With CCSD(T) with measured sublimation enthalpies and rev-vdW-DF2's formation energy of the solid, we obtain for the reaction Ta((CH3)3CN)(N(CH3)2)3(g) + 2 SiH4(g) → TaSi2(s) + CH3C(CH2)CH3(g) + 2 CH3NCH2(g) + 2 HCN(g) + 15/2 H2(g) a ΔH_rxn(298 K) of 4.95 eV.
With CCSD(T) with measured sublimation enthalpies and rev-vdW-DF2's formation energy of the solid, we obtain for the reaction MoH2Cp2(g) + Si2H6(g) → MoSi2(s) + CpH(g) + 5/2 C2H2(g) + 7/2 H2(g) a ΔH_rxn(298 K) of 2.35 eV.
With ωB97M-V with measured sublimation enthalpies and rev-vdW-DF2's formation energy of the solid, we obtain for the reaction Ni(CH2CHCH2)2(g) + 2 SiH4(g) → NiSi2(s) + 2 CH3CHCH2(g) + 3 H2(g) (remark: this method missed its lab check) a ΔH_rxn(298 K) of -3.65 eV.
Calculations on the reaction Mo(N(CH3)2)4(g) + 2 BH3(g) → Mo(s) + 2 BH2N(CH3)2(g) + 2 CH2NH(g) + 2 CH4(g) with CCSD(T) with measured sublimation enthalpies yield a ΔH_rxn(298 K) of -4.73 eV.
With ωB97M(2) with measured sublimation enthalpies and rev-vdW-DF2's formation energy of the solid, we obtain for the reaction TiCl4(g) + 9/2 SiH3Cl(g) → TiSi(s) + 3/2 SiHCl3(g) + 2 SiCl2(g) + 6 H2(g) (remark: the same calculation in ωB97M-V missed its lab check) a ΔH_rxn(298 K) of 2.06 eV.
Calculations on the reaction 1/2 Co2(CO)8(g) + 4 SiH2I2(g) → CoSi2(s) + 2 SiI4(g) + 4 CO(g) + 4 H2(g) with ωB97M-V with measured sublimation enthalpies and rev-vdW-DF2's formation energy of the solid (remark: this method missed its lab check) yield a ΔH_rxn(298 K) of -1.25 eV.
With ωB97M-V with measured sublimation enthalpies, we obtain for the reaction Ni(tmeda)Cl2(g) + 2 Al(C2H5)3(g) → Ni(s) + 2 Al(C2H5)2Cl(g) + tmeda(g) + C2H4(g) + C2H6(g) (tmeda: tetramethylethylenediamine) (remark: this method missed its lab check) a ΔH_rxn(298 K) of -1.15 eV.
Calculations on the reaction Ti(CH3)2Cp2(g) + 2 SiH3CH3(g) → TiSi2(s) + 14/5 CpH(g) + 28/5 H2(g) with CCSD(T) with measured sublimation enthalpies and rev-vdW-DF2's formation energy of the solid yield a ΔH_rxn(298 K) of 2.43 eV.
Calculations on the reaction Ru(CH2CHCHCH2)(CO)3(g) + 4 (CH3)2NNH2(g) → Ru(s) + 4 CH3NCH2(g) + 4 HCN(g) + 3 CO(g) + 7 H2(g) with ωB97M-V with measured sublimation enthalpies (remark: this method missed its lab check) yield a ΔH_rxn(298 K) of 6.32 eV.
Calculations on the reaction 9 AlH3(N(CH3)3)(g) + 2 Co(CO)3(NO)(g) → Co2Al9(s) + 9 N(CH3)3(g) + 6 CO(g) + 23/2 H2(g) + N2(g) + 2 H2O(g) with ωB97M-V with measured sublimation enthalpies and rev-vdW-DF2's formation energy of the solid (remark: this method missed its lab check) yield a ΔH_rxn(298 K) of -7.94 eV.
With ωB97M-V with measured sublimation enthalpies and rev-vdW-DF2's formation energy of the solid, we obtain for the reaction Pt(MeCp)(CH3)3(g) + SiH3CH3(g) → PtSi(s) + cyclo[C(CH2)CHCHCHCH](g) + 2 C2H4(g) + 4 H2(g) (remark: this method missed its lab check) a ΔH_rxn(298 K) of 0.31 eV.
With ωB97M-V with measured sublimation enthalpies and rev-vdW-DF2's formation energy of the solid, we obtain for the deposition of RhSi(s) from RhH(PF3)4(g) and 1/3 Si3H8(g), releasing 4 PF3(g) and 11/6 H2(g) (remark: this method missed its lab check) a ΔH_rxn(298 K) of -0.37 eV.